Calculated properties

formula; symmetry; functional; bulk modulus [GPa]
Ti2PtNiCu2Al2; P-4m2; SevenNet-l3i5 (machine-learned potential); 154
LiO2Cl; P4_2/ncm; rev-vdW-DF2; 22